First-principles data

La4N2Se3 [C2/c] by hybrid DFT (HSE06) => theoretical minimum direct energy gap 2.43 eV
PtBrCl [P-1] by hybrid DFT (HSE06) => theoretical minimum direct energy gap 2.68 eV
sodium chloride NaCl by r2SCAN0 => theoretical minimum direct energy gap 7.76 eV, mass per unit volume 2.21 g/cm3, energy relative to competing phases -529 meV atom⁻¹ [experiment: band gap = 8.44 eV (rock salt (B1)), density = 2.163 g/cm³ (rocksalt, single crystal)]
Ba2ZrTiO6 [P4mm] by hybrid DFT (HSE06) => theoretical minimum direct energy gap 4.02 eV, mass per unit volume 6.12 g/cm3, energy relative to competing phases -1 meV atom⁻¹